LaNaO6Zr2 (No. 51) (biaxial ε_∥ = +2.4%, (010) plane) was studied in CHGNet 0.3.0 (machine-learned potential), where its volume equals 14.3 Å³ per atom.
AlAs4B3 (No. 215) (biaxial ε_∥ = -1.5%, (001) plane) was studied in RPBE+D3, where its volume equals 15.9 Å³ per atom.